DFT results

When InPaSe3 in Cmcm is calculated with r2SCAN with spin–orbit coupling, the valence-band spin splitting Δv is 0.00 meV, the linear-in-k valence-band spin-splitting parameter is 0.00 eV Å, the conduction-band spin splitting is 0.00 meV and the conduction-band spin-splitting coefficient α is 0.00 eV Å.

When Cl6CsHgTa in P312 is calculated with r2SCAN with spin–orbit coupling, the valence-band spin splitting Δv is 5 meV, the conduction-band spin splitting is 15 meV and the conduction-band spin-splitting coefficient α is 0.17 eV Å.

We ran r2SCAN with spin–orbit coupling on Ag2GeS3SeSr in P1 and found that its valence-band spin splitting Δv is 0.00 meV, its linear-in-k valence-band spin-splitting parameter is 0.05 eV Å, its conduction-band spin splitting is 0.00 meV and its conduction-band spin-splitting coefficient α is 0.08 eV Å.

When AsBeNaO4 in I-4 is calculated with r2SCAN with spin–orbit coupling, the valence-band spin splitting Δv is 0.00 meV and the conduction-band spin splitting is 0.00 meV.